Crystal & Symmetry & System & Method & Remark & Result & experiment \\
\hline
ZrCo$_3$B & Pm$\bar{3}$m, cubic & - & PBEsol & doubtful: the average over energy may be far from the value at the Fermi level itself, and can even change the other way & density of states within about 0.2 eV of the Fermi level 0.253 states/eV per atom & - \\
Pd$_2$AuIn & P4/mmm, tetragonal & - & HSE06 & - & volume 16.6 Å³/atom & - \\
BaAgBiTe$_3$ & P2$_1$/m, monoclinic & keeping the BaAgBiSe$_3$ lattice & r²SCANh & - & calculated band gap 1.71 eV & - \\
ordered In$_{0.75}$Ga$_{0.25}$Sb & P$\bar{4}$3m, cubic & - & PBEsol & - & energy of formation -0.08 eV/atom & - \\
Ba$_2$TcH$_7$ & Cm, monoclinic & +6.75% shear deformation between [001] and [010] & HSE06 & - & calculated smallest direct gap 2.864 eV; energy relative to the unstrained cell 1.835 meV/atom; shear stress 0.603 GPa & - \\
RbZnLuBr$_6$ & P312, trigonal & - & RS-DDH & - & calculated smallest direct gap 6.008 eV & - \\
Hg$_2$Mg$_4$SeTe$_5$ & P3m1, trigonal & under uniaxial strain of +1.6% in the [11$\bar{2}$0] direction, other dimensions fixed & PBEsol & - & calculated band gap 0.00 eV & - \\
silicon dioxide & P2$_1$, monoclinic & under 4 GPa & PBEsol & - & lattice constant a 4.615 Å; lattice constant b 7.846 Å; lattice constant c 4.878 Å; density 2.563 g/cm³; mean distance to the nearest neighbour 1.609 Å; shortest distance from Si to its first shell of neighbours 1.601 Å & SiO2 (hexagonal) at ambient pressure: density 2650 kg/m³, or 2.65 g/cm³ (298 K) \\
Zr$_2$AgAl$_2$ & P4/mbm, tetragonal & - & AM05 & - & density of states within about 0.2 eV of the Fermi level 0.455 states/eV per atom & - \\
ordered AlP$_{0.25}$As$_{0.5}$Sb$_{0.25}$ & R3m, rhombohedral & - & SCAN & - & calculated band gap 0.70 eV & - \\
Fe3GaAl2 & P4/mmm & - & PBEsol & - & density of states within about 0.2 eV of the Fermi level 1.086 states/eV per atom; spin polarisation near the Fermi level -70.93 %; shear modulus (Hill average) 103.8 GPa; Young's modulus (Hill average) 263.9 GPa; elastic constant C11 272.4 GPa; elastic constant C12 151.5 GPa & - \\
PdAu$_3$ & Fmmm, orthorhombic & - & PBEsol & - & density of states within about 0.4 eV of the Fermi level 0.338 states/eV per atom & - \\